Ru(tmm) adsorbed on Ru(10-11), tmm: trimethylenemethane / RPBE//rev-vdW-DF2 (remark: the same calculation in rev-vdW-DF2 missed its lab check) / formation energy (against Ru(s), CH4(g) and H2(g)): 4.46 eV